gas-phase reaction InI → In + I
functional: PBE0-D3(BJ)
R(In-I_LG) in the reactant, LG = leaving group: 2.774 Å
total Wiberg-Mayer bond order to the leaving ligand: 1.13
relaxed force constant (1/compliance constant) of the scissile bond: 106 N/m
total Bader charge of the departing ligand in the reactant complex: -0.58 e
unrelaxed electronic dissociation energy: 358 kJ/mol